DFT results

Compound; Space group; Case; Method; Remark; Result
monoclinic HfO2; P21/c; Se on O's site, charge -1, spin 1/2, on the O site with 3 Hf at a mean 2.08 Å, about C1 symmetry, nucleus: Hf with 7 O at 2.04 to 2.26 Å, 6.71 Å from the atom with the most spin; DD-PBE0 on HSE06 geometries; -; net spin on the atom (in its Voronoi cell) 0.002 electrons
amorphous mixed oxide of indium, gallium and zinc in the atomic proportions 2:3:1; -; "In atom (bonded to 6 O; 3.41 Å from the defect) at an O vacancy holding two H (charge 0; as two H on metals; the missing O was bonded to 2 In and 2 Ga; nearest metals Ga at 2.2 Å, In at 2.3 Å, In at 2.4 Å, Ga at 2.5 Å and In at 3.4 Å)"; LAK on r²SCAN geometries; "such values missed their lab check, which had only other elements; a learned potential made the glass"; quadrupole coupling C_Q of ¹¹⁵In -186 MHz
polar orthorhombic (Pca21) ZrO2 with Ti on 12.5% of the cation sites; -; clamped to the polar phase's (001) plane at -2% biaxial strain, in its own lowest orientation, one quasi-random Zr28Ti4O64 cell; HSE06 on r²SCAN+rVV10 geometries; not checked against measurements; theoretical band gap (counting any defect levels) 4.63 eV
NbC; Fm-3m; under uniaxial tension along [111], all other stress components relaxed; r2SCAN; past the first instability in r2SCAN; "transverse strain (along [1-10], at 27.5% tensile strain) -5.2 %; transverse strain (along [1-10], at 30% tensile strain) -5.8 %; transverse strain (along [1-10], at 32.5% tensile strain) -6.4 %; transverse strain (along [1-10], at 35% tensile strain) -7.0 %; transverse strain (along [1-10], at 37.5% tensile strain) -7.7 %; transverse strain (along [1-10], at 40% tensile strain) -8.6 %"